First-principles data

formula, space group, method, result, measured
LaRh3Ge2, P63/mmc, "phonons alone in r2SCAN, at 300 K", "electronic mean free path ℓ at T = 300 K from r²SCAN, with any spin–orbit coupling correction included 5.2 nm; resistivity due to electron-phonon scattering at 300 K 31.37 uOhm cm", -
Nb5Ti, "Cmmm, No. 65", "phonons alone in r2SCAN, at 300 K", "electronic mean free path ℓ at T = 300 K from r²SCAN, with any spin–orbit coupling correction included 1.8 nm; phonon-limited electrical resistivity at 300 K (r2SCAN, including any spin-orbit correction) 41.07 uOhm cm", -
Zn3Ni4Si, "P4/mmm, No. 123", "phonons alone in r2SCAN, at 300 K", "electronic mean free path ℓ at T = 300 K from r²SCAN, with any spin–orbit coupling correction included 15.8 nm; phonon-limited electrical resistivity at 300 K (r2SCAN, including any spin-orbit correction) 8.41 uOhm cm", -
Zr3Cu4Ge2, P-62m, "phonons alone in r2SCAN, at 300 K", "electronic mean free path ℓ at T = 300 K from r²SCAN, with any spin–orbit coupling correction included 5.3 nm; resistivity due to electron-phonon scattering at 300 K 77.25 uOhm cm", -
AlNb4C3 MAX phase, -, "phonons alone in r2SCAN, at 300 K", "electronic mean free path ℓ at T = 300 K from r²SCAN, with any spin–orbit coupling correction included 5.6 nm; resistivity due to electron-phonon scattering at 300 K 42.60 uOhm cm", resistivity 44 μΩ cm (273 K)
LiSc3Cu8, R3m, "phonons alone in r2SCAN, at 300 K", "electronic mean free path ℓ at T = 300 K from r²SCAN, with any spin–orbit coupling correction included 5.3 nm; phonon-limited electrical resistivity at 300 K (r2SCAN, including any spin-orbit correction) 27.29 uOhm cm", -
In4SbTe3, "I4/mmm, No. 139", "the Boltzmann equation for a metal (on r2SCAN's electron-phonon coupling, with PBEsol's spin-orbit correction)", "electronic mean free path ℓ at T = 300 K from r²SCAN, with any spin–orbit coupling correction included 8.2 nm; phonon-limited electrical resistivity at 300 K (r2SCAN, including any spin-orbit correction) 19.35 uOhm cm; r2SCAN resistivity of a square wire of width 8 nm at 300 K, including any spin-orbit correction 29.8 uOhm cm; τ_Drude (300 K, r2SCAN, SOC-corrected where applicable) 7.0 fs; ratio of worst-direction to best-direction resistivity in r2SCAN, after any SOC correction 1.07; r2SCAN electron-phonon resistivity at 300 K in the lowest-resistivity direction, including any SOC correction 18.92 uOhm cm", -
Ga6Pd4Sr, "P-6m2, No. 187", "phonons alone in r2SCAN, at 300 K", "electronic mean free path ℓ at T = 300 K from r²SCAN, with any spin–orbit coupling correction included 7.4 nm; resistivity due to electron-phonon scattering at 300 K 21.17 uOhm cm", -
Al6Ag6Ca, "Immm, No. 71", "phonons alone in r2SCAN, at 300 K", "electronic mean free path ℓ at T = 300 K from r²SCAN, with any spin–orbit coupling correction included 14.4 nm; resistivity due to electron-phonon scattering at 300 K 14.03 uOhm cm", -
BaCu, P63/mmc, "phonons alone in r2SCAN, at 300 K", "electronic mean free path ℓ at T = 300 K from r²SCAN, with any spin–orbit coupling correction included 11.1 nm; resistivity due to electron-phonon scattering at 300 K 32.08 uOhm cm", -
Ti3CN2, "Immm, No. 71", "phonons alone in r2SCAN, at 300 K", "electronic mean free path ℓ at T = 300 K from r²SCAN, with any spin–orbit coupling correction included 5.7 nm; phonon-limited electrical resistivity at 300 K (r2SCAN, including any spin-orbit correction) 15.33 uOhm cm", -
TiZrC, "C2/m, No. 12", "phonons alone in r2SCAN, at 300 K", "electronic mean free path ℓ at T = 300 K from r²SCAN, with any spin–orbit coupling correction included 4.5 nm; resistivity due to electron-phonon scattering at 300 K 36.47 uOhm cm", -
Zr4CN, "I41md, No. 109", "phonons alone in r2SCAN, at 300 K", "electronic mean free path ℓ at T = 300 K from r²SCAN, with any spin–orbit coupling correction included 4.2 nm; resistivity due to electron-phonon scattering at 300 K 42.62 uOhm cm", -
TmLa2Si2, "P4/mbm, No. 127", "phonons alone in r2SCAN, at 300 K", "electronic mean free path ℓ at T = 300 K from r²SCAN, with any spin–orbit coupling correction included 2.2 nm; resistivity due to electron-phonon scattering at 300 K 128.27 uOhm cm", -
Cu2BaGe, "Pmmn, No. 59", "phonons alone in r2SCAN, at 300 K", "electronic mean free path ℓ at T = 300 K from r²SCAN, with any spin–orbit coupling correction included 11.3 nm; phonon-limited electrical resistivity at 300 K (r2SCAN, including any spin-orbit correction) 33.84 uOhm cm", -